DFT results

[MACE-MPA-0 (machine-learned potential)] rhombohedral AlAgAu2Li4 (R-3m): formation energy = -0.39 eV/atom